Simulation summary

Compound & Case & Theory & Remark & Activation energy relative to the separately adsorbed reactants [eV] \\
\hline
reaction CH3CH* + O* → CH2CH* + OH* on the Ru(10-11) surface & - & optB88-vdW//rev-vdW-DF2 & the same calculation in rev-vdW-DF2 missed its lab check & 1.31 \\
reaction Mo(CO)6* + O* → Mo(CO)5* + CO2* on Mo(110) precovered with 9.1 O per nm² & A = 1.75 nm² & rev-vdW-DF2 & this method missed its lab check on clean surfaces' barriers; the barrier may be too high, as the path starts above the reactants' lowest state; the saddle has no imaginary mode on a rigid slab & 2.39 \\